[r²SCAN molecular dynamics] HfO2 (hafnium oxide), O recoil, monoclinic baddeleyite structure, axes a < b < c, β = 99°, bonded to 3 Hf, 192-atom cell at 0 K, kicked along [-1 -0.35 0.36], 68° from pointing at a bonded neighbour, on a line that passes 0.8 Å from the Hf atom 3.5 Å ahead: peak displacement of the struck atom (32.6 eV recoil) = 2.98 Å, peak displacement of the struck atom (35.7 eV recoil) = 4.21 Å
[r²SCAN molecular dynamics] ordered Si0.5Ge0.5 (No. 216), Ge recoil, primary knock-on atom with 4 bonds to Si, initial velocity along [-0.08 -1 -0.75], 33° from head-on with a bonded neighbor, aimed 0.6 Å wide of the Ge atom 3.9 Å ahead, 144-atom system at 0 K: peak displacement of the struck atom (6.91 eV recoil) = 1.68 Å, peak displacement of the struck atom (8.29 eV recoil) = 1.95 Å, peak displacement of the struck atom (9.95 eV recoil) = 2.20 Å, peak displacement of the struck atom (11.9 eV recoil) = 2.43 Å, peak displacement of the struck atom (14.3 eV recoil) = 2.66 Å, peak displacement of the struck atom (15.7 eV recoil) = 2.77 Å